WGa8 [I4/mmm] was studied in SG4, where its mean atomic volume equals 16.2 Å^3/atom. Within DFT-PBEsol, tetragonal CdCu4Ni [P4/mmm, No. 123] is found to have a mean atomic volume of 12.5 Å^3/atom. Mg3Y3RhCuZn [P-62m] was studied in PET-OMat-S (machine-learned potential), where its mean atomic volume equals 21.7 Å^3/atom. Within DFT-r2SCAN, UCoP2 [P4/nmm] (remark: doubtful) is found to have a mean atomic volume of 15.9 Å^3/atom.